{"compound": "Ta₂HfTe₆", "space_group": "C2/m", "method": "r2SCAN+rVV10", "volume per atom [Å3/atom]": 28.2}
{"compound": "ReGe₂", "space_group": "C2/m", "method": "DFT (r2SCAN)", "volume per atom [Å3/atom]": 16.1}
{"compound": "Ir₂SrBa", "space_group": "Amm2", "method": "DFT (r2SCAN)", "volume per atom [Å3/atom]": 29.5}
{"compound": "Pt₆Sr₂SbAs", "space_group": "Pmmn", "method": "DFT (r2SCAN)", "volume per atom [Å3/atom]": 21.3}